Calculated properties

| compound | symmetry | system | functional | remark | result |
|---|---|---|---|---|---|
| monoclinic BiTeS | #14 | - | r²SCAN+rVV10 | - | bulk elastic modulus 29 GPa |
| Fe5Ir3 | Cmmm | - | r2SCAN | - | bulk elastic modulus 236 GPa |
| orthorhombic Ba6Au3Sb(010) slab | #38 | - | r2SCAN | - | work function φ 2.57 eV |
| BaSrTi2O6 | P4/mmm | neutral O vacancy | r2SCAN | - | change in net magnetic moment per vacancy 0.00 μ_B |
| cubic SnGe7 | #215 | N at an interstitial site | r2SCAN | with the framework broken | binding energy of a single interstitial N atom -1.88 eV |
| tetragonal Pb7CuTi8O24 | #99 | - | r2SCAN | - | bulk elastic modulus 71 GPa |
| orthorhombic Hf2Ti3Sn5O15 | #25 | - | HSE06 | - | calculated energy gap 2.30 eV |
| monoclinic Be2Si2AsP3 | #5 | - | HSE06 | - | calculated energy gap 1.65 eV |
| cubic Sr4Ga6O12Te | #217 | - | r2SCAN | - | calculated energy gap 2.56 eV |
| triclinic Cs3RaCu4(SO4)8 | #1 | - | r²SCAN+U | - | formation enthalpy -1.59 eV per atom |
| BiScO4 | I41md | (310) surface | r2SCAN | may be polar | surface energy per unit area 1.21 J m⁻² |
| Ta2Ni3Ru3 | Pmmm | (001) surface | r2SCAN | - | surface energy per unit area 2.98 J m⁻² |
| C-type lutetium pyrosilicate | - | - | r²SCAN+rVV10 | - | formation enthalpy -3.52 eV per atom |
| monoclinic calcium phosphide | #12 | - | r²SCAN+rVV10 | - | bulk elastic modulus 44 GPa |
| orthorhombic Au2SnO3 | #19 | - | r2SCAN | - | calculated density 9.77 g/cm^3; formation energy ΔEcp relative to the most competing phases 420 meV/atom; atomization energy per atom 3.62 eV per atom |
| L1₂-ordered Pt3Ag(110) slab | - | - | r²SCAN+rVV10 | - | work function φ 5.19 eV |
| orthorhombic Ti3O3N2 | #63 | - | r2SCAN | - | calculated density 3.99 g/cm^3; formation energy ΔEcp relative to the most competing phases 14 meV/atom; atomization energy per atom 6.61 eV per atom |
| CsCuO | Cmcm | - | HSE06 | - | calculated energy gap 2.25 eV |
| beta-CoGa(110) slab | - | - | r2SCAN | - | surface energy per unit area 1.60 J m⁻² |
| cubic Nb6PtAu | #200 | - | r2SCAN | - | elongation of the Wulff shape 1; ECS flatness 1; relative area of the most exposed facet family in the Wulff construction 45.4 %; weighted surface energy of the Wulff shape 2.45 J m⁻²; formation energy of a 5-nanometer particle 0.031 eV per atom; Wulff shape sphericity Ψ 0.98 |
| perovskite cesium calcium chloride | - | - | HSE06 | - | calculated smallest direct gap 7.06 eV |
| triclinic PdIr7N16 | #1 | - | r2SCAN | - | volume 9.2 Å³ per atom |
| triclinic Mg8Cd15GeS24 | #1 | - | r²SCANh | - | net magnetic moment μ 0.00 μ_B/atom |
| tetragonal Hg2SnSiP4 | #82 | - | r²SCANh | - | calculated smallest direct gap 1.29 eV; calculated density 6.05 g/cm^3; formation energy ΔEcp relative to the most competing phases 8 meV/atom |